Simulation summary

## (101) surface of α-cristobalite SiO2 with 4.9 Q³ silanols per nm², reaction O-SiH2(NHtBu)* + HCOOH → O-SiH2(O2CH)* + tBuNH2 (co-reactant's ligand exchange; following O-H* + SiH2(NHtBu)2 → O-SiH2(NHtBu)* + tBuNH2; the grafted Si is bonded to one O of the surface), computational cell spanning 1.63 nm^2
HSE06-D3(BJ)//r2SCAN+rVV10 results
remark: the saddle covers only a later part of the step
calculated E_LUMO − E_HOMO of the thin slab in the TS configuration (surface states counted): 6.43 eV

## cluster of 2 tin atoms on the bare (001) face of C54 TiSi2, most stable cluster geometry obtained, surface reaction not included
PBEsol results
remark: the same calculation in r2SCAN+rVV10 missed its lab check; the program warned about an electronic state; the thin slab distorts; the surface is metastable, as it has a lower form
binding energy per atom relative to free atoms (positive = bound): 4.18 eV